Calculated properties

According to LAK on r2SCAN geometries, the metal atom (of those within 4 Å) whose 1s level changes most at interstitial H (charge +1) in amorphous InGaZnO4 generated with a cooling rate of 3 K/ps (remark: such values missed their lab check, which had only other elements; a learned potential made the glass; some sites include a lasting rearrangement of the glass) has a mean magnitude of the ¹¹⁵In quadrupolar coupling constant C_Q over 18 sites where that atom is In of 252 MHz, a minimum magnitude of the ¹¹⁵In quadrupolar coupling constant C_Q over 18 In sites of 138 MHz, a max. absolute ¹¹⁵In QCC (C_Q, 18 In sites) of 355 MHz, a ¹¹⁵In C_Q magnitude std. dev. (1σ, 18 In sites) of 60 MHz, a ¹¹⁵In C_Q magnitude (mean of the 9 sites with 5 O neighbors) of 274 MHz and a ¹¹⁵In C_Q magnitude (mean of the 9 sites with 6 O neighbors) of 230 MHz. At the HSE06 on r2SCAN geometries level, the metal atom (of those within 4 Å) whose 1s level changes most at an O vacancy (charge +2) in a-InGaZnO (In:Ga:Zn = 1:3:2) (remark: such values missed their lab check, which had only other elements; a learned potential made the glass; some sites include a lasting rearrangement of the glass) shows a mean magnitude of the ¹¹⁵In quadrupolar coupling constant C_Q over 6 sites where that atom is In of 221 MHz, a minimum magnitude of the ¹¹⁵In quadrupolar coupling constant C_Q over 6 In sites of 127 MHz, a max. absolute ¹¹⁵In QCC (C_Q, 6 In sites) of 398 MHz and a ¹¹⁵In C_Q magnitude std. dev. (1σ, 6 In sites) of 110 MHz. At the DFT (r2SCAN) level, the metal atom (of those within 4 Å) whose 1s level changes most at interstitial H (charge +1) in a-InGaZnO (In:Ga:Zn = 4:1:1) (remark: such values missed their lab check, which had only other elements; a learned potential made the glass; some sites aren't minima in HSE06; some sites include a lasting rearrangement of the glass) shows a mean magnitude of the ¹¹⁵In quadrupolar coupling constant C_Q over 22 sites where that atom is In of 213 MHz, a minimum magnitude of the ¹¹⁵In quadrupolar coupling constant C_Q over 22 In sites of 79 MHz, a max. absolute ¹¹⁵In QCC (C_Q, 22 In sites) of 349 MHz, a ¹¹⁵In C_Q magnitude std. dev. (1σ, 22 In sites) of 72 MHz, a ¹¹⁵In C_Q magnitude (mean of the 10 sites with 5 O neighbors) of 247 MHz and a ¹¹⁵In C_Q magnitude (mean of the 12 sites with 6 O neighbors) of 185 MHz. According to LAK on r2SCAN geometries, the nearest metal to an H on metal at an O vacancy holding one H (charge +1) in In-Zn-O in the amorphous phase (In:Zn at. ratio 1:1) (remark: such values missed their lab check, which had only other elements; a learned potential made the glass; some sites include a lasting rearrangement of the glass) has a mean magnitude of the ¹¹⁵In quadrupolar coupling constant C_Q over 7 sites where that atom is In of 205 MHz, a minimum magnitude of the ¹¹⁵In quadrupolar coupling constant C_Q over 7 In sites of 146 MHz, a max. absolute ¹¹⁵In QCC (C_Q, 7 In sites) of 256 MHz, a ¹¹⁵In C_Q magnitude std. dev. (1σ, 7 In sites) of 43 MHz, a mean abs(C_Q) of ¹¹⁵In over 4 sites coordinated by 4 O and 1 H of 210 MHz and a mean abs(C_Q) of ¹¹⁵In over 3 sites coordinated by 5 O and 1 H of 197 MHz. At the LAK on r2SCAN geometries level, a metal with a share of the trapped electrons at interstitial H (charge -1; with two electrons trapped on metals) in In-Ga-O in the amorphous phase (In:Ga at. ratio 3:1) (remark: such values missed their lab check, which had only other elements; a learned potential made the glass; most sites may ionize in a larger cell; some sites aren't minima in HSE06; most sites include a lasting rearrangement of the glass; most sites are probably less stable than at charge +1) shows a mean magnitude of the ¹¹⁵In quadrupolar coupling constant C_Q over 48 sites where that atom is In of 271 MHz, a minimum magnitude of the ¹¹⁵In quadrupolar coupling constant C_Q over 48 In sites of 58 MHz, a max. absolute ¹¹⁵In QCC (C_Q, 48 In sites) of 559 MHz, a ¹¹⁵In C_Q magnitude std. dev. (1σ, 48 In sites) of 101 MHz, a ¹¹⁵In C_Q magnitude (mean of the 11 sites with 3 O neighbors) of 355 MHz and a ¹¹⁵In C_Q magnitude (mean of the 24 sites with 4 O neighbors) of 266 MHz. At the DFT (r2SCAN) level, a metal with a share of the trapped electrons at an O vacancy holding one H (charge -1; with two electrons trapped on metals) in a-InGaZnO (In:Ga:Zn = 1:2:1) (remark: such values missed their lab check, which had only other elements; a learned potential made the glass; some sites may ionize in a larger cell; some sites aren't minima in HSE06; some sites include a lasting rearrangement of the glass; most sites are probably less stable than at charge +1) shows a mean magnitude of the ¹¹⁵In quadrupolar coupling constant C_Q over 22 sites where that atom is In of 311 MHz, a minimum magnitude of the ¹¹⁵In quadrupolar coupling constant C_Q over 22 In sites of 108 MHz, a max. absolute ¹¹⁵In QCC (C_Q, 22 In sites) of 486 MHz, a ¹¹⁵In C_Q magnitude std. dev. (1σ, 22 In sites) of 84 MHz, a ¹¹⁵In C_Q magnitude (mean of the 3 sites with 3 O neighbors) of 279 MHz and a ¹¹⁵In C_Q magnitude (mean of the 13 sites with 4 O neighbors) of 343 MHz. According to LAK on r2SCAN geometries, the metal atom (of those within 4 Å) whose 1s level changes most at an O vacancy (charge +2) in a-InGaZnO (In:Ga:Zn = 5:1:6) (remark: such values missed their lab check, which had only other elements; a learned potential made the glass; some sites aren't minima in HSE06; some sites include a lasting rearrangement of the glass) has a mean magnitude of the ¹¹⁵In quadrupolar coupling constant C_Q over 14 sites where that atom is In of 285 MHz, a minimum magnitude of the ¹¹⁵In quadrupolar coupling constant C_Q over 14 In sites of 73 MHz, a max. absolute ¹¹⁵In QCC (C_Q, 14 In sites) of 583 MHz, a ¹¹⁵In C_Q magnitude std. dev. (1σ, 14 In sites) of 124 MHz, a ¹¹⁵In C_Q magnitude (mean of the 7 sites with 4 O neighbors) of 330 MHz and a ¹¹⁵In C_Q magnitude (mean of the 6 sites with 5 O neighbors) of 238 MHz. According to LAK on r2SCAN geometries, a metal with a share of the trapped electrons at an O vacancy holding one H (charge -1; with two electrons trapped on metals) in a-InGaZnO (In:Ga:Zn = 3:1:1) (remark: such values missed their lab check, which had only other elements; a learned potential made the glass; most sites may ionize in a larger cell; some sites include a lasting rearrangement of the glass; most sites are probably less stable than at charge +1) has a mean magnitude of the ¹¹⁵In quadrupolar coupling constant C_Q over 33 sites where that atom is In of 277 MHz, a minimum magnitude of the ¹¹⁵In quadrupolar coupling constant C_Q over 33 In sites of 60 MHz, a max. absolute ¹¹⁵In QCC (C_Q, 33 In sites) of 514 MHz, a ¹¹⁵In C_Q magnitude std. dev. (1σ, 33 In sites) of 89 MHz, a ¹¹⁵In C_Q magnitude (mean of the 7 sites with 3 O neighbors) of 293 MHz and a ¹¹⁵In C_Q magnitude (mean of the 21 sites with 4 O neighbors) of 283 MHz.